Simulation summary

As measured, RuP4 (r, CdP4 type, P21/c) has a band gap of 0.38 eV (powder, 300 to 500 K, thermal gap, twice the resistivity activation energy, resistivity vs temperature). When ruthenium tetraphosphide (RuP4) (P21/c, no. 14) is calculated with HSE06, the calculated band gap is 1.8 eV.
When Tm3O4F (R-3m, no. 166) is calculated with PBEsol, the density is 9.88 g/cm³ and the energy above competing phases is 48 meV/atom.
We ran r2SCAN+rVV10, from the Fermi surface on Ag2SeS (P-4m2) and found that its mean plasma frequency is 4.39 eV.
We ran r2SCAN+rVV10 on a (31-1)-oriented TiWO4 surface (C2/m, no. 12) (remark: perhaps lowered by a distortion) and found that its surface energy is 1.7 J/m².
We ran r2SCAN on NbCoGe (Pnma, no. 62) and found that its shear modulus is 107 GPa and its Young's modulus is 270 GPa.
When LiMgPtAuSb2 (Pmm2, no. 25) is calculated with r2SCAN+rVV10, the net moment is 0.0 μB per atom.
We ran r2SCAN on a (111) slab of zinc diarsenide (ZnAs2) (C2/c, no. 15) and found that its ionization potential is 4.5 eV.
When Ag4CdSi2Te7 (C2, no. 5) (temperature: 600, bands: hse06, carriers: holes, doping: 19) is calculated with perturbation theory (r2SCAN), the electronic permittivity, as AMSET was given it is 10.0.
When lanthanum oxide bromide (LaOBr) (P4/nmm, no. 129) is calculated with r2SCAN, the electronic permittivity is 4.30, the lowest optical vibration at Γ is 90 cm⁻¹, the highest vibration at Γ, with the longitudinal shift is 528 cm⁻¹ and the mean frequency of the polar vibrations is 119 cm⁻¹.
We ran r2SCAN on BiInTe2 (R3m, no. 160) and found that its shear modulus is 11 GPa and its Young's modulus is 28 GPa.
We ran r2SCAN+U on molybdic oxide (MoO3) (R3c, no. 161) and found that its shear modulus is 26 GPa and its Young's modulus is 63 GPa.
When HfTiO2 (Imm2) (gap: own, wavelength: 365, period: 100, width: 30, height: 150) is calculated with Meep, on r2SCAN+U, the wire-grid extinction ratio at 365 nm is 27.9 dB and the wire-grid transmittance at 365 nm is 65 %.
We ran r2SCAN on GdTa7O19 (P-6c2, no. 188) (remark: without scattering by spins) and found that its mean lattice thermal conductivity with one isotope of each element at 300 K by the Boltzmann equation in r2SCAN is 2.53 W/(m K).
We ran AMSET without the carriers' screening of phonons (r2SCAN's bands fitted to HSE06's, with spin-orbit coupling) on GaSbTe (Pnma, no. 62) (temperature: 600, bands: hse06, carriers: electrons, doping: 19) and found that its Seebeck coefficient with 10¹⁹ electrons per cm³ at 600 K by AMSET is -331 μV/K, its peak power factor with electrons at 600 K by AMSET is 30.0 μW/(cm K²), its peak power factor with electrons at 600 K by AMSET along the best axis is 67.6 μW/(cm K²), its ratio of the best axis's peak power factor with electrons at 600 K by AMSET to the worst axis's at that doping is 8.8 and its peak figure of merit with electrons at 600 K for an assumed lattice is 1.02.
We ran r2SCAN on HgGaAlSiAs4 (I-4, no. 82) and found that its volume is 23 Å³ per atom.
We ran full matrix elements in PBEsol, on HSE06's bands on Cd4TeSeS2 (I-42m, no. 121) and found that its hole mobility from full matrix elements is 71 cm²/(V s).
We ran r2SCAN on NaAsP2S6 (P1, no. 1) and found that its density is 2.43 g/cm³, its energy above competing phases is 21 meV/atom and its cohesive energy is 3.30 eV/atom.
We ran r2SCAN+U on Na2PbNiO4 (P2/c, no. 13) and found that its bulk modulus is 105 GPa.
When a (211)-oriented DyAlB4 surface (Pbam, no. 55) is calculated with r2SCAN, the surface energy is 2.0 J/m².
We ran phonons alone in r2SCAN, at 300 K on ZrNb3N4 (P-6m2, no. 187) (spin-orbit: if heavy) and found that its phonon-limited resistivity at 300 K in r2SCAN, with any correction for spin-orbit coupling is 27.67 μΩ cm and its mean free path of electrons at 300 K in r2SCAN, with any correction for spin-orbit coupling is 6.4 nm.
We ran HSE06 on Mg2AsI6Br (C2/m, no. 12) and found that its calculated least direct gap is 3.22 eV, its calculated band gap with spin-orbit coupling is 3.04 eV, its density is 4.05 g/cm³ and its energy above competing phases is 27 meV/atom.
We ran r2SCAN+rVV10 on Mg2GaSbTe2 (P3m1, no. 156) and found that its density is 4.32 g/cm³, its energy above competing phases is 62 meV/atom and its cohesive energy is 3.10 eV/atom.
We ran r2SCAN on LuScAl2O6 (P21/m, no. 11) and found that its volume is 10 Å³ per atom.
We ran r2SCAN on Zr4BeB7 (P-6m2, no. 187) and found that its energy above competing phases is 34 meV/atom, its cohesive energy is 6.77 eV/atom and its states at Fermi level is 0.18 per eV per atom.